When the (010) surface of orthorhombic Ti4Ni2P3 (space group Amm2) (thickness t = 21.4 Å) is calculated with optPBE-vdW (remark: doubtful: it includes the strain energy of another functional's geometry), the surface formation energy is 2.17 J/m2.
We ran DFT (r2SCAN) on an aluminum-for-gallium substitution (AlGa) in tetragonal CaScGa (space group P4/nmm) (substitution level 1/8) (remark: doubtful: the average over energy may be far from the value at the Fermi level itself, and can even change the other way) and found that its density of states N(E) averaged over approximately EF ± 0.4 eV is 0.572 states/eV per atom.
When the (11-20) surface of In2O3 (space group R-3) (5.5 Å film) is calculated with r²SCAN+D3(BJ)-ATM, the ionization energy is 6.78 eV. As measured, In2O3 (Ia-3) has an ionisation energy of 8.15 eV.
We ran r²SCAN+rVV10 on a nickel-for-platinum substitution (NiPt) (next to 1 Mg and 11 Pt) in tetragonal MgPt8 (space group I4/mmm) (substitution level 1/24) and found that its density of states N(E) averaged over approximately EF ± 0.4 eV is 0.984 states/eV per atom.
We ran DFT (r2SCAN) on tetragonal Sc6CoNiIn4 (space group I4/mmm) and found that its net magnetic moment μ is 0.04 μB per atom.
When a zirconium-for-tantalum substitution (ZrTa) in tetragonal TaW7 (space group P-4m2) (substitution level 1/4) is calculated with DFT-PBEsol, the density of states N(E) averaged over approximately EF ± 0.4 eV is 0.546 states/eV per atom.
When a carbon-for-boron substitution (CB) in monoclinic Y2Ru2BSi2 (space group C2/m) (substitution level 1/4) is calculated with optB88-vdW (remark: doubtful: it includes the strain energy of another functional's geometry), the ΔE_sub is 0.25 eV.
When the (10-10) surface of trigonal V2Ru (space group P-3m1) (thickness t = 10.9 Å) is calculated with DFT (r2SCAN), the surface formation energy is 3.23 J/m2.